Computed values

Crystal & Symmetry & Case & Theory & Remark & Energy of substitution [eV] \\
\hline
Sc2RuZn4 & P4/nmm, no. 129 & substitutional Cu impurity at the Zn site, 1 in 16 & r2SCAN meta-GGA & - & 0.40 \\
Sc4PtAu2Zn & R-3m, no. 166 & substitutional Cu impurity at the Pt site, 1 in 4 & r2SCAN meta-GGA & - & 2.19 \\
WCr4Ga & F-43m & Pb substituting for Ga, 1 in 4 & HSE06 hybrid DFT & - & 2.29 \\
Ti2VAu & P42/mmc, no. 131 & substitutional W impurity at the Ti site, 1 in 16 & r²SCAN+rVV10 & doubtful: it includes the strain energy of another functional's geometry & 0.90 \\
CaCuAs & P31m & Ni substituting for Cu, 1 in 9 & HSE06 hybrid DFT & doubtful: it includes the strain energy of another functional's geometry & -0.05 \\
ordered Hf0.5Zr0.25Ti0.25Se2 & P1, no. 1 & substitutional Sb impurity at the Se site (site 4 of 8), 1 in 16 & rev-vdW-DF2 & - & 2.38 \\
Hf5Si3 & P-31m, no. 162 & substitutional Ba impurity at the Hf site (15-fold site), 1 in 30 & DFT (PBEsol) & - & 3.60 \\
Sr2RuZnO6 & C2/m, no. 12 & substitutional K impurity at the Sr site, 1 in 8 & DFT (PBEsol) & doubtful: two programs disagree under PBEsol & 3.77 \\